Calculated properties

crystal & space group & method & result \\
\hline
Cs2CuBrCl3 & I4mm & HSE & max abs(m) in Cu atomic spheres 0.69 Bohr magnetons \\
orthorhombic GaInSr₂S₅ & Cmc2₁, #36 & r²SCAN & In-site V_zz 3.18 ×10²¹ V/m²; EFG asymmetry parameter η at the In site 0.14; unsigned quadrupole coupling constant (QCC) of In 59.4 MHz; highest-frequency In NQR line 9.89 MHz; Ga-site V_zz -4.01 ×10²¹ V/m²; EFG asymmetry parameter η at the Ga site 0.67 \\
orthorhombic MgAcLaO₄ & Cmcm, #63 & r²SCAN & energy above the hull (EAH) 32 meV per atom; atomization energy per atom 6.35 eV per atom; calculated density 7.62 g/cm³; ΔE_f with SOC -3.416 eV per atom \\
weberite Sr₂Sb₂O₇ & - & r²SCAN & number of electrons in occupied 5s states per Sb atom 0.7; centroid of the occupied Sb 5s PDOS (E_VBM = 0) -8.03 eV; number of electrons in occupied 5p states per Sb atom 1.1; centroid of the occupied Sb 5p PDOS (E_VBM = 0) -4.60 eV; number of electrons in occupied 2p states per O atom 5.1; centroid of the occupied O 2p PDOS (E_VBM = 0) -2.13 eV \\
Sr2Pd6BAs & R-3m & r²SCAN & g(E_F) 0.48 per eV per atom \\
tetragonal AlMgSc₆ & P4/mmm, #123 & r²SCAN & reflectance trough wavelength 450 nm; reflectance R(λ_dip) 41 % \\
orthorhombic Ag₂Ca₂Si & Immm, #71 & r²SCAN & bandwidth of hyperbolic dispersion 0.00 eV; interband ε_2 averaged over 800–2500 nm 23 \\
triclinic C₂₂H₂₈N₂NiO₁₀ & P1̄, #2 & r2SCAN+rVV10 & mean atoms-in-molecules (AIM) basin volume for N 12.9 Å³; mean atoms-in-molecules (AIM) basin volume for H 4.8 Å³; mean atoms-in-molecules (AIM) basin volume for Ni 9.2 Å³; mean atoms-in-molecules (AIM) basin volume for C 9.8 Å³; mean atoms-in-molecules (AIM) basin volume for O 16.4 Å³ \\
monoclinic SnPuRbSe₃ & P2₁/m, #11 & r2SCAN+rVV10 & magnetization 0.29 T \\
monoclinic Y₄NBr₃Cl₂ & C2/m, #12 & r2SCAN+rVV10 & number of electrons in occupied 3p states per Cl atom 5.4; E_F-referenced center of mass of the occupied Cl 3p partial DOS -6.13 eV \\
orthorhombic EuLiAs & Pnma, #62 & r²SCAN & E_f -1.2 eV per atom \\
tetragonal CuRh₂Hf₃ & P4/mmm, #123 & r²SCAN & interband imaginary permittivity ε″ at 0.5 eV 102; interband imaginary permittivity ε″ at 0.75 eV 50; interband imaginary permittivity ε″ at 1 eV 35; interband imaginary permittivity ε″ at 1.25 eV 31; interband imaginary permittivity ε″ at 1.5 eV 22; interband imaginary permittivity ε″ at 2 eV 11 \\
trigonal PtRh₂Ru₂ & P3̄m1, #164 & r²SCAN & real permittivity ε′ at 633 nm -26; ε_2 at 633 nm 44 \\
monoclinic C₁₆H₁₂O₂ & P2₁, #4 & r2SCAN+rVV10 & volume per atom 9 Å³ per atom \\
monoclinic Al₂Mg₃N₄ & C2/c, #15 & r²SCAN & stiffness matrix element C46 -47.1 GPa \\
K2MnCr2Se6 & C2/m & r2SCAN+rVV10 & effective mass of holes in the a direction 1.1 m₀; effective hole mass parallel to b 1.1 m₀; hole effective mass perpendicular to the ab plane 19 m₀ \\